Compound, Symmetry, Case, Functional, Remark, Result
CsCuHg2Cl8, P-1, -, r2SCAN+rVV10, -, quadrupole coupling size (Cu) 79.3 MHz; highest NQR line (Cu) 39.6 MHz
Hf2Pt3Ag, P4mm, -, r2SCAN, -, field gradient Vzz (Ag) -5.16 ×10²¹ V/m²; field gradient's asymmetry (Ag) 0.00
SrMnSi2O6, C2/c, -, r2SCAN+U, -, electron mass (at 22° from [10−1]) 0.41 m_e; electron mass (along b) 0.43 m_e; electron mass (at 13° from [101]) 0.44 m_e
MgPt2Au, I4/mmm, -, r2SCAN, -, plasma frequency 5.86 eV; rms Fermi velocity 7.36 ×10⁵ m/s; resistivity times mean free path 11.0 ×10⁻¹⁶ Ω m²; lowest plasma frequency 5.85 eV; highest plasma frequency 5.87 eV; resistivity times mean free path along best axis 10.9 ×10⁻¹⁶ Ω m²
Rb4MnS4, P42/nmc, -, r2SCAN+rVV10, -, field gradient Vzz (Rb) 3.63 ×10²¹ V/m²; field gradient's asymmetry (Rb) 0.52; quadrupole coupling size (Rb) 11.7 MHz; highest NQR line (Rb) 6.11 MHz; field gradient Vzz (Mn) -6.28 ×10²¹ V/m²; field gradient's asymmetry (Mn) 0.76
AuGe2Te2, C2/c, -, r2SCAN+rVV10, -, reflectance (450 nm) 52 %; reflectance (550 nm) 51 %; reflectance (633 nm) 49 %; reflectance (650 nm) 49 %
Y4Pd12Zn, Im-3m, -, r2SCAN, -, formation energy -0.87 eV per atom
Y6BiSb2Se3, C2/m, 121Sb Mössbauer spectrum, r2SCAN+rVV10, -, isomer shift against InSb (Sb) 1.69 mm/s; quadrupole coupling (Sb) -1.05 mm/s; field gradient Vzz (Sb) 2.39 ×10²¹ V/m²; field gradient's asymmetry (Sb) 0.00
Tl2PuI4Br2, P-1, -, r2SCAN+U, -, formation energy -1.10 eV per atom
ThPtPb, F-43m, -, HSE06, -, calculated band gap 0.51 eV
CuAu7Ga2Sb2, I4/mmm, -, r2SCAN, -, resistivity times mean free path along worst axis 50.5 ×10⁻¹⁶ Ω m²
CaPd5Si3, Pnma, -, r2SCAN, -, volume 15.8 Å³ per atom
Na5InO4, Pbca, -, HSE06, -, calculated least direct gap 3.25 eV; calculated band gap with spin-orbit coupling 3.25 eV
BaZnBiAs, I4/mmm, -, r2SCAN+rVV10, -, mean interband ε2 from 800 to 2500 nm 8.5
LiCa2ScTe4, P2/m, -, r2SCAN+rVV10 shifted to the HSE06 gap, -, refractive index at 589 nm (at 45° from c) 3.04; refractive index at 589 nm (along b) 3.07; refractive index at 589 nm (at 26° from a) 3.39
La2NiIr4Si3, P-4m2, -, r2SCAN, "metallic, and in good metals electrons carry most of the heat", bulk over shear modulus 2.71; longitudinal sound speed 4.82 km/s; transverse sound speed 2.40 km/s; mean sound speed 2.69 km/s; Debye temperature 308 K; minimum lattice thermal conductivity 0.79 W/(m K)